DFT results

Hf₀.₅Zr₀.₅O₂ (polar orthorhombic, No. 29) doped with Sr and W on 3.12% and 3.12% of the cation sites respectively, zero stress, single Hf₁₅Zr₁₅SrWO₆₄ SQS cell, homogeneous polarization switching with polar and spacer layers interchanged by r2SCAN+rVV10 (remark: this method missed its lab check; real films switch at far lower fields) → forward intrinsic coercive field (maximum-slope estimate from the switching path) 10.6 MV/cm, E_c,int from the path's maximum slope, backward direction 9.4 MV/cm
polar orthorhombic (Pca21) Hf0.25Zr0.75O2 with Ti on 3.12% of the cation sites, stress-free, one quasi-random Zr24Hf7TiO64 cell, uniform polarization reversal through the tetragonal structure by r²SCAN (remark: the same calculation in r2SCAN+rVV10 missed its lab check; real films switch at far lower fields) → forward intrinsic coercive field (maximum-slope estimate from the switching path) 11.4 MV/cm, E_c,int from the path's maximum slope, backward direction 10.8 MV/cm
polar orthorhombic (Pca21) HfO₂ with C on 1.56% of the anion sites and compensating vacancies on 1.56% of the O sites, zero stress, Hf₃₂CO₆₂ supercell, homogeneous switching via Pbcm with O atoms crossing the cation planes by DFT-LDA (remark: the same calculation in r2SCAN+rVV10 missed its lab check; real films switch at far lower fields) → forward intrinsic coercive field (maximum-slope estimate from the switching path) 19.5 MV/cm, E_c,int from the path's maximum slope, backward direction 19.5 MV/cm
polar Pca2₁ phase of Hf₀.₅Zr₀.₅O₂ with 6.25 cat.% Ba and compensating vacancies on 3.12% of O sites, (111)-oriented film at +2% epitaxial strain, biaxial, one Hf₁₅Zr₁₅Ba₂O₆₂ special quasirandom structure, uniform switching through the Pbcm phase, oxygen ions passing through the cation planes by GGA-PBEsol (remark: the same calculation in r2SCAN+rVV10 missed its lab check; the polar phase is strongly distorted; real films switch at far lower fields) → forward intrinsic coercive field (maximum-slope estimate from the switching path) 14.4 MV/cm, E_c,int from the path's maximum slope, backward direction 15.3 MV/cm
wurtzite Al0.75Sc0.25N with Hf on 2.08% of the cation sites and C on 2.08% of the anion sites, stress-free, one quasi-random Al35Sc12HfCN47 cell, uniform polarization reversal through the layered hexagonal structure by r²SCAN (remark: the same calculation in r2SCAN+rVV10 missed its lab check; real films switch at far lower fields) → forward intrinsic coercive field (maximum-slope estimate from the switching path) 16.4 MV/cm, E_c,int from the path's maximum slope, backward direction 16.9 MV/cm
polar orthorhombic (Pca21) Hf0.5Zr0.5O2 with Ce on 12.5% of the cation sites, (111) film at -2% biaxial strain, one quasi-random Hf14Zr14Ce4O64 cell, uniform polarization reversal with oxygen crossing the cation planes, through Pbcm by GGA-PBEsol (remark: the same calculation in r2SCAN+rVV10 missed its lab check; real films switch at far lower fields) → forward intrinsic coercive field (maximum-slope estimate from the switching path) 15.4 MV/cm, E_c,int from the path's maximum slope, backward direction 14.2 MV/cm
polar Pca2₁ phase of Hf₀.₅Zr₀.₅O₂ with 3.12 cat.% Sr and compensating vacancies on 1.56% of O sites, -1% biaxially strained (001) film, disorder represented by a single Zr₁₆Hf₁₅SrO₆₃ SQS, concerted polarization flip along the tetragonal pathway by r2SCAN+rVV10 (remark: this method missed its lab check; real films switch at far lower fields) → forward intrinsic coercive field (maximum-slope estimate from the switching path) 11.0 MV/cm, E_c,int from the path's maximum slope, backward direction 7.1 MV/cm
wurtzite-structure GaN containing 16.7 at.% magnesium and 16.7 at.% zirconium relative to total cations, biaxially strained (0%) (0001) film, single Ga₃₂Mg₈Zr₈N₄₈ SQS, coherent polarization reversal through the layered hexagonal phase by GGA-PBEsol (remark: the same calculation in r2SCAN+rVV10 missed its lab check; real films switch at far lower fields) → forward intrinsic coercive field (maximum-slope estimate from the switching path) 25.4 MV/cm, E_c,int from the path's maximum slope, backward direction 25.6 MV/cm
polar orthorhombic (Pca21) ZrO2 with Zn on 6.25% of the cation sites and Mo on 6.25% of the cation sites, stress-free, one quasi-random Zr28Zn2Mo2O64 cell, uniform polarization reversal with oxygen crossing the cation planes, through Pbcm by DFT-LDA (remark: the same calculation in r2SCAN+rVV10 missed its lab check; real films switch at far lower fields) → forward intrinsic coercive field (maximum-slope estimate from the switching path) 13.0 MV/cm, E_c,int from the path's maximum slope, backward direction 11.8 MV/cm
polar orthorhombic Hf₀.₇₅Zr₀.₂₅O₂ with Ti substituting for 3.12% of the cations, cell relaxed to zero stress, single Hf₂₃Zr₈TiO₆₄ SQS, all units switched together via the tetragonal structure by r2SCAN+rVV10 (remark: this method missed its lab check; real films switch at far lower fields) → forward intrinsic coercive field (maximum-slope estimate from the switching path) 15.8 MV/cm, E_c,int from the path's maximum slope, backward direction 15.8 MV/cm
polar orthorhombic (Pca21) Hf0.5Zr0.5O2 with Be on 3.12% of the cation sites and compensating vacancies on 1.56% of the O sites, (001) film at +2% biaxial strain, one quasi-random Zr16Hf15BeO63 cell, uniform polarization reversal with oxygen crossing the cation planes, through Pbcm by r2SCAN+rVV10 (remark: this method missed its lab check; real films switch at far lower fields) → forward intrinsic coercive field (maximum-slope estimate from the switching path) 14.3 MV/cm, E_c,int from the path's maximum slope, backward direction 14.0 MV/cm
HfO₂ (polar orthorhombic, No. 29) doped with Ba and W on 6.25% and 6.25% of the cation sites respectively, cell relaxed to zero stress, single Hf₂₈Ba₂W₂O₆₄ SQS, all units switched together through Pbcm, oxygen penetrating the cation planes by r2SCAN+rVV10 (remark: this method missed its lab check; real films switch at far lower fields) → forward intrinsic coercive field (maximum-slope estimate from the switching path) 16.2 MV/cm, E_c,int from the path's maximum slope, backward direction 13.2 MV/cm
polar orthorhombic (Pca21) Hf0.75Zr0.25O2 with Sr on 6.25% of the cation sites and compensating vacancies on 3.12% of the O sites, stress-free, one quasi-random Hf23Zr7Sr2O62 cell, uniform polarization reversal with the polar and spacer layers swapping roles by r²SCAN (remark: the same calculation in r2SCAN+rVV10 missed its lab check; real films switch at far lower fields) → forward intrinsic coercive field (maximum-slope estimate from the switching path) 6.9 MV/cm, E_c,int from the path's maximum slope, backward direction 2.8 MV/cm
HfO₂ (polar orthorhombic, No. 29) doped with Ba and Ta on 6.25% and 12.5% of the cation sites respectively, cell relaxed to zero stress, single Hf₂₆Ta₄Ba₂O₆₄ SQS, all units switched together via the tetragonal structure by DFT-LDA (remark: the same calculation in r2SCAN+rVV10 missed its lab check; the tetragonal structure is no minimum here, so the path may pass by others; real films switch at far lower fields) → forward intrinsic coercive field (maximum-slope estimate from the switching path) 15.2 MV/cm, E_c,int from the path's maximum slope, backward direction 15.8 MV/cm
polar Pca2₁ phase of ZrO₂ with 6.25 cat.% Lu and compensating vacancies on 1.56% of O sites, -2% biaxially strained (001) film, disorder represented by a single Zr₃₀Lu₂O₆₃ SQS, concerted polarization flip along the tetragonal pathway by DFT-LDA (remark: the same calculation in r2SCAN+rVV10 missed its lab check; real films switch at far lower fields) → forward intrinsic coercive field (maximum-slope estimate from the switching path) 10.2 MV/cm, E_c,int from the path's maximum slope, backward direction 9.9 MV/cm
wurtzite AlN with Y on 16.7% of the cation sites, with the dopants confined to every second basal plane, stress-free, Al40Y8N48 cell, uniform polarization reversal through the layered hexagonal structure by GGA-PBEsol (remark: the same calculation in r2SCAN+rVV10 missed its lab check; real films switch at far lower fields) → forward intrinsic coercive field (maximum-slope estimate from the switching path) 25.4 MV/cm, E_c,int from the path's maximum slope, backward direction 25.5 MV/cm
polar orthorhombic (Pca21) Hf0.5Zr0.5O2 with Y on 6.25% of the cation sites and W on 3.12% of the cation sites, stress-free, one quasi-random Zr15Hf14Y2WO64 cell, uniform polarization reversal through the tetragonal structure by GGA-PBEsol (remark: the same calculation in r2SCAN+rVV10 missed its lab check; real films switch at far lower fields) → forward intrinsic coercive field (maximum-slope estimate from the switching path) 11.9 MV/cm, E_c,int from the path's maximum slope, backward direction 11.0 MV/cm
polar orthorhombic (Pca21) HfO2 with Sc on 6.25% of the cation sites and compensating vacancies on 1.56% of the O sites, (111) film at +3% biaxial strain, one quasi-random Hf30Sc2O63 cell, uniform polarization reversal with the polar and spacer layers swapping roles by r2SCAN+rVV10 (remark: this method missed its lab check; real films switch at far lower fields) → forward intrinsic coercive field (maximum-slope estimate from the switching path) 12.1 MV/cm, E_c,int from the path's maximum slope, backward direction 12.3 MV/cm
polar orthorhombic (Pca21) Hf₀.₅Zr₀.₅O₂, +1% biaxially strained (101) film, disorder represented by a single Hf₁₆Zr₁₆O₆₄ SQS, concerted polarization flip along the tetragonal pathway by DFT-LDA (remark: the same calculation in r2SCAN+rVV10 missed its lab check; real films switch at far lower fields) → forward intrinsic coercive field (maximum-slope estimate from the switching path) 13.6 MV/cm, E_c,int from the path's maximum slope, backward direction 13.7 MV/cm
wurtzite-structure GaN containing 8.33 at.% calcium and 8.33 at.% hafnium relative to total cations, biaxially strained (0%) (0001) film, single Ga₄₀Ca₄Hf₄N₄₈ SQS, coherent polarization reversal through the layered hexagonal phase by GGA-PBEsol (remark: the same calculation in r2SCAN+rVV10 missed its lab check; real films switch at far lower fields) → forward intrinsic coercive field (maximum-slope estimate from the switching path) 33.3 MV/cm, E_c,int from the path's maximum slope, backward direction 32.2 MV/cm
ferroelectric orthorhombic ZrO₂ (space group Pca21) with 1.56% of the anion sites occupied by S, zero stress, Zr₃₂O₆₃S supercell, homogeneous switching via Pbcm with O atoms crossing the cation planes by DFT-LDA (remark: the same calculation in r2SCAN+rVV10 missed its lab check; real films switch at far lower fields) → forward intrinsic coercive field (maximum-slope estimate from the switching path) 13.2 MV/cm, E_c,int from the path's maximum slope, backward direction 13.2 MV/cm
polar Pca2₁ phase of HfO₂ with 6.25 cat.% La and compensating vacancies on 1.56% of O sites, biaxially strained (-2%) (001) film, single Hf₃₀La₂O₆₃ SQS, coherent polarization reversal by exchange of the polar and nonpolar spacer layers by DFT-LDA (remark: the same calculation in r2SCAN+rVV10 missed its lab check; real films switch at far lower fields) → forward intrinsic coercive field (maximum-slope estimate from the switching path) 14.5 MV/cm, E_c,int from the path's maximum slope, backward direction 5.5 MV/cm
polar orthorhombic (Pca21) ZrO2 with Ga on 6.25% of the cation sites and compensating vacancies on 1.56% of the O sites, (001) film at -3% biaxial strain, one quasi-random Zr30Ga2O63 cell, uniform polarization reversal through the tetragonal structure by DFT-LDA (remark: the same calculation in r2SCAN+rVV10 missed its lab check; real films switch at far lower fields) → forward intrinsic coercive field (maximum-slope estimate from the switching path) 13.6 MV/cm, E_c,int from the path's maximum slope, backward direction 8.9 MV/cm
wurtzite AlN with substitutional Ti (8.33% of cations) and substitutional C (8.33% of anions), zero external stress, single Al₄₄Ti₄C₄N₄₄ SQS cell, concerted ferroelectric switching via layered hexagonal geometry by GGA-PBEsol (remark: the same calculation in r2SCAN+rVV10 missed its lab check; real films switch at far lower fields) → forward intrinsic coercive field (maximum-slope estimate from the switching path) 20.2 MV/cm, E_c,int from the path's maximum slope, backward direction 19.1 MV/cm